{"formula": "Si(001)–SiO2 interface model 2", "case": "Si atom (bonded to 3 Si at 2.35 to 2.39 Å; 0.0 Å from the defect's centre; 0.9 Å into the Si from the interface) at a Si dangling bond (backed by three Si, a centre of the Pb family) (charge -1; 0.9 Å into the Si from the interface) in a stack", "xc": "r²SCAN ΔSCF on HSE06 geometries", "remark": "atoms' shifts narrowly missed their lab check; one small model of the interface; the frozen core made Si's shifts 12% too large in test molecules", "core-level Si 2p binding-energy shift (relative to the same atom without the defect) [eV]": -1.59}
{"formula": "SiO2 on 4H-SiC(0001) and (000-1)", "case": "Si atom (bonded to 3 O at 1.62 to 1.65 Å; 1.4 Å from the defect's centre; 4.6 Å into the amorphous SiO2 from the interface at the C face (000-1) of 4H-SiC) at an O vacancy (charge 0; 3.8 Å into the amorphous SiO2 from the interface at the C face (000-1) of 4H-SiC) in a stack", "xc": "PBEsol ΔSCF on HSE06 geometries", "remark": "atoms' shifts narrowly missed their lab check; one small model of the interface; the frozen core made Si's shifts 12% too large in test molecules", "core-level Si 2p binding-energy shift (relative to the same atom without the defect) [eV]": -0.71, "initial-state part of the Si 2p shift (relative to the same atom without the defect) [eV]": 0.06, "final-state (screening) part of the Si 2p shift (relative to the same atom without the defect) [eV]": -0.77}
{"formula": "Si", "case": "complex formed by a substitutional Sb atom and a substitutional Se atom (Sb_{Si}–Se_{Si}), charge +1, atom: Si with 3 Si at 2.34 to 2.35 Å and 1 Se at 2.40 Å, 2.4 Å from the defect", "xc": "r²SCAN ΔSCF", "remark": "such values missed their lab check; one k-point can split like atoms by about 0.3 eV; the frozen core may make Si's shifts 10 to 20% too large", "core-level Si 2p binding-energy shift (relative to the perfect crystal) [eV]": 0.97, "initial-state part of the Si 2p shift (relative to the perfect crystal) [eV]": 1.04, "final-state (screening) part of the Si 2p shift (relative to the perfect crystal) [eV]": -0.07}